formula	symmetry	system	theory	remark	result
YNi2B2	Fddd	+1% uniaxial strain along [001]	PET-MAD-S 1.6 (machine-learned potential)	doubtful: it relaxed to a cell whose proportions differ from the given one's by over 8%	volume 12.3 A^3/atom
Hf2RuV	P4/mmm, tetragonal	keeping the Hf2TaRu lattice	MACE-MPA-0 (machine-learned potential)	-	Voigt–Reuss–Hill shear modulus 48.68 GPa; VRH Young's modulus 126.4 GPa; second-order elastic constant C11 217.3 GPa; second-order elastic constant C12 51.30 GPa; second-order elastic constant C13 70.99 GPa; second-order elastic constant C33 135.5 GPa
B2InN4Sc	P3m1, trigonal	-	GGA-PBEsol	-	k (193 nm) 1.305
C22H12S4	P-1, triclinic	-	HSE06+D3(BJ)	doubtful: it includes the strain energy of another functional's geometry	formation energy from the elements 0.04 eV per atom